Within BEEF-vdW, ZrTaCo2Ni2 [Imm2] is found to have a ΔH_mix relative to ZrTaCo4 (F-43m) and ZrTaNi4 (F-43m) of -1.798 meV/atom.
ZrTaCoNi3 [R3m] was studied in PBEsol, where its ΔH_mix relative to ZrTaCo4 (F-43m) and ZrTaNi4 (F-43m) equals -4.180 meV/atom.